DFT results

Formula, System, Functional, Remark, Result
α-cristobalite SiO2(101) slab with single (Q3) silanols at a coverage of 4.9 nm⁻², "Sn atom (in C6H18N3Sn; bonded to 3 N, and to O of the surface) of the adsorbed product of the step O-H* + Sn(NMe2)4 → O-Sn(NMe2)3* + HNMe2, coverage 0.61 per nm²", r²SCAN ΔSCF on r²SCAN+rVV10 geometries, "its lab check passed, but had no case like this; its calibration, in a metal, may not carry over; the product may have lower forms", "core-level Sn 3d5/2 binding energy (from the vacuum level of the adsorbate-free surface, calibrated to one measured line) 492.81 eV"
clean (110) face of SnO2 in the rutile structure, surface Sn atom (bonded to 6 O; 1.2 Å below the surface's top heavy atom; one of 6 alike), PBEsol ΔSCF on r²SCAN+rVV10 geometries, "its lab check passed, but had no case like this; its calibration, in a metal, may not carry over", "core-level Sn 3d5/2 binding energy (from the vacuum level, calibrated to one measured line) 492.12 eV"
bare Ir(111) slab, "Sn atom (bonded to 4 N, and to 2 Ir of the surface) of intact adsorbed Sn(NMe2)4, coverage 0.98 per nm²", RPBE ΔSCF on r²SCAN+rVV10 geometries, "its lab check passed, but had no case like this; partly dissociated, with a bond stretched by over 18%; its calibration, in a metal, may not carry over; at best metastable, as a reacted form is lower", "core-level Sn 3d5/2 binding energy (from the Fermi level, calibrated to one measured line) 485.04 eV"